DFT results

compound; space group; case; method; result
AuORb; I4/mmm; -; rev-vdW-DF2; calculated band gap 1.44 eV
Gd9O6N5; P2/m; -; DFT-PBE; volume 15.7 Å³/atom
Ge2Te3; F222; -; r2SCAN+rVV10; "density 5.18 g/cm³; energy above competing phases 26 meV/atom; cohesive energy 3.16 eV/atom"
CsCu4Se4; I4/m; -; DFT-r2SCAN; magnetic moment 0.00 μB/atom
PRuSe; P21/c; -; DFT-PBEsol; formation energy -0.54 eV/atom
CaCs2F5Rb; Pmm2; -; PET-MAD, harmonic, on a structure that the potential relaxed and DFT didn't; "lowest optical phonon at Γ (negative if imaginary) by a learned potential 45 cm⁻¹; highest phonon at Γ without the LO shift by a learned potential 419 cm⁻¹; lowest phonon among the waves that double the cell (negative if imaginary) by a learned potential -8 cm⁻¹; top of the phonon spectrum by a learned potential 470 cm⁻¹"
INi2Th2; P63/mmc; compare: mixture; BEEF-vdW against the same mixture; energy in BEEF-vdW above the mixture of its competing phases 70 meV per atom
MnO4Sb; Cmmm; -; r2SCAN+rVV10; highest vibration at Γ, without the longitudinal shift 750 cm⁻¹
RhSn4; I41/amd; -; DFT-PBE; formation energy -0.17 eV/atom
Hf3Ir2; P4/mbm; -; DFT-PBE; formation energy -0.69 eV/atom
F6LuTl; P-6; -; DD-r2SCANH with spin-orbit coupling; calculated band gap 7.44 eV
LaO6TaTi; P312; -; DFT-r2SCAN; bulk modulus 150 GPa